Calculated properties

## first transition state of H3PO4-mediated Si-N bond cleavage in Si(NH2)(OH)2-NH2 (silicon nitride cluster) with H3O⁺ present, in water, 3 further explicit waters, etchant at 1 mol/L, its parts already together, associative path; at this point: Si-O forms
ωB97M-V/SMD//B3LYP-D4 results
Wiberg bond index of the Si–N bond to the leaving group: 0.57
IAO net charge q(Si) of the central atom: 1.89 e
IAO-derived partial atomic charge on the N being displaced: -0.80 e
Si-O Wiberg bond order (forming bond): 0.12

## Ga2O3 in the amorphous phase, O atom (bonded to 3 Ga; 2.50 Å from the defect) at an O vacancy (charge 0; the missing O was bonded to 3 Ga; nearest metals Ga at 1.4 Å, Ga at 1.5 Å, Ga at 2.3 Å, Ga at 3.3 Å and Ga at 3.3 Å)
LAK on r2SCAN geometries results
remark: such values missed their lab check; a learned potential made the glass
oxygen-17 quadrupolar coupling C_Q: -4.36 MHz

## bare monoclinic-phase ZrO2 (-111) substrate, Cl atom (bonded to Mo, and to Zr of the surface; Cl-Mo 2.70 Å, Cl-surface Zr 2.56 Å) of intact adsorbed MoOCl4, adsorbate coverage of 0.75 per nm²
r2SCAN on r2SCAN+rVV10 geometries results
remark: partly dissociated, with a bond stretched by over 18%
Bader atomic charge q(Cl) in the electronic ground state: -0.66 e
QTAIM charge of Cl in the presence of the core hole, including the hole's charge: 0.03 e
change in adsorbate Bader electron population from the ground state to the core-hole state (overestimates electron transfer): 0.20

## amorphous HfO2 with 6.7 F per nm², surface Hf atom (bonded to 5 O and F, and to C of the adsorbate; 3.3 Å below the adsorbate-free surface's top heavy atom) beside intact adsorbed AlEt3, coverage 0.84 per nm²
r2SCAN+rVV10 results
remark: one small patch, and a learned potential made the glass; the surface is metastable, as it has a lower form
smallest bonded Hf–O distance: 2.00 Å
longest Hf-O bond distance: 2.63 Å
bond length d(Hf-F): 2.12 Å
Hf(surface)-C(adsorbate) bond distance: 2.68 Å

## diamond(100)-(2×1), with one H on each dimer atom, etch step (*C)2(*CH)CH + H2O(g) → (*C)2(*CH)C(OH) + H2(g) (H2O replacing H), 1.01 nm² cell
HSE06-D3(BJ)//r2SCAN+rVV10 with a CCSD(T) cluster correction results
remark: not checked against measurements
pre-reaction adsorption energy (negative = favorable): -0.10 eV
relative energy of the separated products (separated reactants = 0): 0.89 eV
energy of the adsorbed products relative to the separated reactants: 0.83 eV
E_des of the gaseous product: 0.07 eV

## bare InP(110) surface, N atom (bonded to 2 C and Si, and to In of the surface) of intact adsorbed SiMe3(NMe2), adsorbate coverage of 0.68 per nm²
HSE06 ΔSCF on r2SCAN+rVV10 geometries results
remark: not checked against measurements
XPS chemical shift of N 1s with respect to N bonded to 2 C and one Si in gaseous (dimethylamino)trimethylsilane: 0.45 eV

## otherwise bare AlAs(110) surface, reaction CH3* + H* → CH4(g) (recombinative desorption) at two bonded surface atoms (Al-CH3 and As-H), cell area 1.36 nm²
r2SCAN+rVV10 results
zero-point energy correction to the activation energy: -0.06 eV
zero-point correction to the reaction energy to the separated products: 0.05 eV

## F⁻-mediated splitting of TaO(OH)2-OTaO(OH)2 (Ta2O5 model cluster) at its Ta–O bond under aqueous conditions, 1 M etchant, no further explicit water, pathway beginning with the metal binding the incoming group
PBE0-D3(BJ)/SMD//B3LYP-D4 results
remark: this method missed its lab check; the metal has fewer neighbors than in many solids, so may react far more easily than its film; the metal may hold too few waters; with so few waters the barrier may be far off; ωB97M-V's barriers on metals are below measured ones; forms with a further bridge, which can be much lower, were left out
largest free energy barrier at 25 °C measured from the reactants or any preceding minimum: 72.6 kJ mol⁻¹
log10 of the per-bond transition state theory rate in s⁻¹ at 25 °C in 1 M etchant: 0.1

## amorphous In-Ga-Zn oxide (In:Ga:Zn = 5:1:3), In atom (bonded to 5 O and 1 H; to 5 O without the defect; 2.00 Å from the defect) at interstitial H (charge -1; as H on metal; nearest metals In at 1.8 Å, In at 2.0 Å, Zn at 2.5 Å, Zn at 2.7 Å and In at 2.9 Å)
HSE06 on r2SCAN geometries results
remark: such values missed their lab check, which had only other elements; a learned potential made the glass; usually not the lowest form at this charge
nuclear quadrupole interaction constant C_Q(¹¹⁵In): 204 MHz

## amorphous Ga-Zn oxide (Ga:Zn = 1:2), O atom (bonded to 4 Zn; 3.66 Å from the defect) at an O vacancy holding one H (charge +1; as H on metal; the missing O was bonded to 1 Ga and 3 Zn; nearest metals Ga at 1.7 Å, Zn at 2.2 Å, Zn at 2.3 Å, Zn at 2.6 Å and Zn at 3.4 Å)
LAK on r2SCAN geometries results
remark: such values missed their lab check; a learned potential made the glass
oxygen-17 quadrupolar coupling C_Q: 3.77 MHz

## Si2H6* → SiH3SiH2* + H* on the Si-terminated tetragonal MoSi2(112) surface with 9.7 CO/nm² preadsorbed, supercell area of 1.24 nm²
harmonic transition-state theory on RPBE//rev-vdW-DF2 results
remark: the surface itself rearranges; the layer has a lower arrangement that the search missed; the layer rearranges into a higher form than its reference, and a lower one may exist; may include a further rebuilding of the surface; a lower path may have been missed; the reactant is unbound in this method, so this means little
log10 k_f(200 °C) in s⁻¹: -15.7
log10 k_f(300 °C) in s⁻¹: -10.9
log10 k_f(400 °C) in s⁻¹: -7.5

## reaction Ru(dmbd)(CO)3* + O* → Ru(dmbd)(CO)2* + CO2* on Ru(10-15), dmbd: 2,3-dimethylbutadiene
optB88-vdW//rev-vdW-DF2 results
remark: this method puts whole depositions too far uphill; a bond is so stretched that an adsorbate may be little more than its pieces
Δ_rE for separately adsorbed species: -0.07 eV

## a-SiO2 surface at a coverage of 4.1 OH/nm², band of the Si-O stretch of OH bonded to Si (mixed with the bend of OH bonded to Si; the lower in wavenumber of 2 such; one mode per cell) at the reacting site after the step O-H* + Si(nPr)Cl3 → O-Si(nPr)Cl2* + HCl, 1.5 nm² surface cell
PBEsol results
remark: not checked against measurements; one small patch, and a learned potential made the glass; the product may have lower forms; rough, from few k-points
infrared band strength per cell, summed over the two in-plane axes: 350 km/mol

## sphalerite-type cadmium(II) telluride, hydrogen in an interstitial position
r2SCAN+rVV10 with HSE06 band edges results
remark: spin-orbit coupling matters here, and is left out
E(+1/-1) - E_VBM: 1.18 eV
E_CBM - E(+1/-1): 0.39 eV

## wurtzite AlN (P63mc), C on N's site next to Ge on Al's site, charge +1, spin 1/2, about Cs symmetry, nucleus: Al with 3 N at 1.87 to 1.91 Å and 1 C at 1.97 Å, 1.97 Å from the atom with the most spin, mean of 2 alike
DD-PBE0 on HSE06 geometries results
remark: the isotropic part lacks core polarization
isotropic ²⁷Al HFCC: -16.9 MHz
b(²⁷Al) = (A_∥ − A_iso)/2: 3.72 MHz

## one Ar atom on free-standing monolayer 1H-MoS2 with a vacancy of one Mo and three of its S neighbours (cut from the upper face)
transition-state theory on RPBE-D3(0) on r2SCAN+rVV10 geometries results
remark: not checked against measurements; the defect has reconstructed, with an atom moved to another site; rough, by a factor of ten or more; no tunnelling
log10 of the crossing frequency in s⁻¹ through a single pore from the gas at 1 bar, 25 °C: -67.4
log10 of the crossing frequency in s⁻¹ through a single pore from the gas at 1 bar, 400 °C: -26.4

## Pca2₁ HfO2 with Ba on 3.12% and Mo on 3.12% of the cation sites, fully relaxed, one Hf30BaMoO64 special quasirandom structure (SQS), single-domain, x_1 along the long axis and x_3 along P, with P referenced to fluorite
r2SCAN results
remark: not checked against measurements
elastic tensor component C11: 275 GPa
elastic tensor component C22: 375 GPa
elastic tensor component C33: 364 GPa
elastic tensor component C23: 126 GPa
elastic tensor component C13: 75 GPa
elastic tensor component C12: 109 GPa

## subsurface interstitial S under the N-terminated ε-TaN(10-11) surface, 1.2 sulfur atoms per nm², in the most stable of the sites lying 2.15 to 4.3 Å under the surface
BEEF-vdW on rescaled rev-vdW-DF2 geometries results
remark: the same calculation in rev-vdW-DF2 missed its lab check on pure metals
S absorption energy relative to H2S(g) − H2(g) (negative if exothermic): 6.09 eV
energy relative to the adsorbed state S*: 9.03 eV

## amorphous oxide of Ga and Zn in the atomic ratio 1:5, O atom (bonded to 2 Ga and 1 Zn at 1.82 to 2.05 Å), defect-free, melt-quenched sample 4
HSE06 on r2SCAN geometries results
remark: such values missed their lab check; a learned potential made the glass
oxygen-17 quadrupolar coupling C_Q: 5.48 MHz

## hydroxylated rutile SnO2(110) with 4.7 terminal and 4.7 bridging OH groups per nm², reaction O-H* + Sn(NEtMe)4 → O-Sn(NEtMe)3* + HNEtMe (first ligand exchange), 1.29 nm² supercell
HSE06-D3(BJ)//r2SCAN+rVV10 results
remark: r2SCAN+rVV10 missed its lab check on barriers; a barrierless path may exist; a lower path may exist; other bonds change too; sensitive to the slab's thickness
effective energy barrier including the desorption step (largest climb from any state to any later state): 0.89 eV

## amorphous oxide of In and Ga in the atomic ratio 3:1, O atom (bonded to 4 In; 2.61 Å from the defect) at two interstitial H from a split H2 (charge 0; as one H on metal and a hydroxyl; the metals nearest to either H are In at 1.9 Å, In at 2.4 Å, Ga at 2.4 Å, In at 2.5 Å and In at 2.9 Å)
r2SCAN results
remark: not checked against measurements; a learned potential made the glass; with the core hole its sign may differ
initial-state O 1s core-level binding energy shift relative to the O average in the defect-free film: -0.17 eV
initial-state O 1s core-level binding energy shift relative to the same atom in the defect-free structure: -0.08 eV

## a single Nb adatom at a close-packed step of Cu(100)
r2SCAN+rVV10 results
remark: the adatom is metastable, as it's lower once it enters or rearranges the surface; functionals disagree on its spin
energy at the lower step edge relative to the terrace: -0.772 eV

## Pd on Ru's site in amorphous Ru72B28, mean over sites
r2SCAN results
remark: not checked against measurements; a learned potential made the glass; sites were chosen for an easy hop of the host's atom
energy barrier for hopping into an adjacent Ru vacancy: 0.56 eV

## a shorted capacitor of tetragonal (P4mm) PbTiO3 (001) between Ni-ended NiAl(001) electrodes, 16 cation planes thick, ending in TiO2 below and PbO above, CsCl-type NiAl strained to fit the film, abrupt single-domain model, polarized away from the top interface, planes counted from the interface that the polarization points away from
r2SCAN+rVV10 results
remark: not checked against measurements
Fermi-level density of states of cation layer 13: 0.0038 per eV per cation
Fermi-level density of states of cation layer 14: 0.44 per eV per cation
Fermi-level density of states of cation layer 15: 0.012 per eV per cation
Fermi-level density of states of cation layer 16: 0.30 per eV per cation